Calculated properties

| Crystal | Symmetry | Case | Theory | Remark | Result |
|---|---|---|---|---|---|
| InGaZnO4 | P2/m | Li_Zn–Hf_In, Ga and Zn ordered in rows, charge 0, on the In site with 6 O at 2.17 to 2.23 Å, atom: O with 1 Li at 1.99 Å, 1 Hf at 2.03 Å and 2 In at 2.13 to 2.15 Å, 2.0 Å from the defect | HSE06 ΔSCF on r2SCAN geometries | such values missed their lab check | O 1s core-level shift relative to the same site in the perfect crystal -0.27 eV; ΔE_B(O 1s) relative to the perfect-crystal O site average -0.51 eV |
| all-amorphous Al2O3-on-InGaZn4O7 stack | - | O atom (bonded to 3 Al at 1.77 to 1.92 Å; 5.0 Å into the amorphous Al2O3 from the interface) in a stack | PBEsol ΔSCF on HSE06 geometries | atoms' shifts narrowly missed their lab check; one small model of the interface; includes this model's interface dipole | oxygen 1s binding energy minus its average over the interior of the amorphous InGaZn4O7 layer 0.16 eV; initial-state O 1s core-level shift with respect to the average line position inside the a-InGaZn4O7 -1.24 eV; total minus initial-state O 1s core-level shift (both relative to the mean line inside the amorphous InGaZn4O7) 1.40 eV |
| bare hexagonal La2O3(0001) surface | - | surface O atom (bonded to 4 La; 1.0 Å below the adsorbate-free surface's top heavy atom) beside the adsorbed product of the step SiMe3(NMe2) → SiMe3* + NMe2*, coverage 0.83 × 10¹⁴ cm⁻² | r2SCAN ΔSCF on r2SCAN+rVV10 geometries | its lab check passed, but had no case like this; the substrate's O line converged slowly; the product may have lower forms; a little less sure, as it converged slowly | binding energy offset of the oxygen 1s photoemission peak from the substrate's own peak -0.20 eV; final-state (screening) contribution to the O 1s binding energy shift from the substrate line 0.12 eV |
| amorphous In-Ga-Zn oxide (In:Ga:Zn = 1:3:2) | - | O atom (neighbours Ga at 1.96 Å (which has 5 O), Zn at 1.97 Å (4 O), Zn at 1.98 Å (5 O), Zn at 2.06 Å (4 O); 3.55 Å from the defect) at an O vacancy (charge 0; the missing O was bonded to 1 In, 1 Ga and 2 Zn; nearest metals Ga at 1.4 Å, Zn at 1.4 Å, In at 2.5 Å, Zn at 2.7 Å and Zn at 3.4 Å) | HSE06 ΔSCF on r2SCAN geometries | not checked against measurements; a learned potential made the glass | O 1s core-level binding energy shift relative to the O average in the defect-free film -0.63 eV |
| Si-I | - | O_i–Zn_Si, charge 0, atom: O with 2 Si at 1.73 Å and 1 Zn at 2.05 Å, part of the defect | PBEsol ΔSCF on r2SCAN geometries | such values missed their lab check; one k-point can split like atoms by about 0.3 eV | O 1s core-level shift with respect to the oxygen interstitial in the 0 charge state 0.63 eV |
| pristine NiSi(010) in the Pnma setting with b as the smallest lattice parameter | - | O atom (bonded to 2 Si of the surface) of reacted O3 (split into O (on Si) and 2 × O (on Ni and Si)), coverage 0.89 × 10¹⁴ cm⁻² | r2SCAN ΔSCF on r2SCAN+rVV10 geometries | not checked against measurements; the thin slab distorts; the surface is metastable, as it has a lower form; other products may be lower | change in O 1s binding energy from that of O bonded to O in O3 vapour, after adding the surface's pre-adsorption work function -6.59 eV; initial-state O 1s CLS vs O bonded to O in O3(g), with the adsorbate-free surface work function Φ added -2.70 eV; screening contribution to the O 1s binding energy shift vs. O bonded to O in gaseous O3 (adsorbate-free surface work function added) -3.89 eV |
| alpha-quartz SiO2 | P3_221 | H_i–C_O, charge -1, atom: O with 2 Si at 1.59 to 1.66 Å, 2.9 Å from the defect | PBEsol ΔSCF on r2SCAN geometries | such values missed their lab check | binding-energy shift of the O 1s photoemission peak from its position in the defect-free material -1.56 eV |
| cubic Y2O3 | Ia-3 | N_O defect, charge -1, atom: O with 4 Y at 2.22 to 2.36 Å, 3.0 Å from the defect | HSE06 ΔSCF on r2SCAN geometries | such values missed their lab check | binding-energy shift of the O 1s photoemission peak from its position in the defect-free material -0.41 eV |